First-principles data

Q: What does r2SCAN give for boron arsenide (F-43m, No. 216) ([210] tensile deformation with full transverse and shear relaxation)?
A: The interatomic distance of the most elongated B-As neighbor pair at 12.5% strain in tension is 2.204 Å, the interatomic distance of the most elongated B-As neighbor pair at 15% strain in tension is 2.235 Å, the interatomic distance of the most elongated B-As neighbor pair at 17.5% strain in tension is 2.267 Å, the interatomic distance of the most elongated B-As neighbor pair at 20% strain in tension is 2.299 Å, the interatomic distance of the most elongated B-As neighbor pair at 22.5% strain in tension is 2.332 Å and the interatomic distance of the most elongated B-As neighbor pair at 25% strain in tension is 2.365 Å.